First-principles data

- 4-layer stack of InSe in AbbA BccB AbbA BaaB stacking, sites lettered from the bottom, anions in capitals: HSE06 on r2SCAN+rVV10 geometries (remark: not checked against measurements) calculated band gap 1.51 eV